First-principles data

La(111)/rock salt-type LiF(001) interface by r2SCAN+rVV10 -> spacing 3.10 Å
rutile SnO2, Sn self-interstitial (Sn_i), defect formation energy minimized over growth conditions by r2SCAN with HSE06 band edges (remark: further charges may be stable) -> formation energy with Fermi level at valence band top (charge +2) 0.15 eV
Cu2Au2Zn7 [C2/m] by DFT-r2SCAN -> quadrupole coupling size (Au) 170 MHz, highest NQR line (Au) 85.2 MHz
LiNbO3-type ZnTiO3 [R3c], interstitial Zn, in the growth that favours it most by r2SCAN with HSE06 band edges (remark: further charges may be stable) -> formation energy with Fermi level at valence band top (charge +1) -0.62 eV
Cr2(CN2)3 [No. 167], at 300 kelvin by DFT-r2SCAN -> frequency below which heat is carried in 100 nm grains (50%) 120 cm-1, frequency below which heat is carried in 100 nm grains (90%) 253 cm-1
4H-SnS2, Nb substitutional on Sn (Nb_Sn) by DFT-HSE06 -> transition level above valence band (0/-1) 1.84 eV, transition level below conduction band (0/-1) 0.31 eV
Mn(SeO4)2 [No. 12] by r2SCAN+rVV10 -> rms displacement along one axis at 0 K (Mn) 0.044 Å, rms displacement along one axis at 0 K (Se) 0.041 Å, rms displacement along one axis at 0 K (O) 0.066 Å
α-Pt2Si(101)/cubic Ge(111) by r2SCAN+rVV10 (remark: this method failed a lab check: work of separation) -> work of separation 2.67 J/m²
Sc2(SeO3)3 [No. 176], at 300 kelvin by DFT-r2SCAN -> frequency below which heat is carried in 100 nm grains (50%) 44 cm-1, frequency below which heat is carried in 100 nm grains (90%) 208 cm-1
EuIrGe3 [I4mm] by r2SCAN+U -> Curie Weiss temperature -23 K
RuIrCu [No. 129] by DFT-r2SCAN -> field gradient Vzz (Ir) 7.05 ×10²¹ V/m², field gradient's asymmetry (Ir) 0.00
LaMgAu2Ga [No. 119] by DFT-r2SCAN -> field gradient Vzz (Au) 13.2 ×10²¹ V/m², field gradient's asymmetry (Au) 0.99, quadrupole coupling size (Au) 175 MHz, highest NQR line (Au) 101 MHz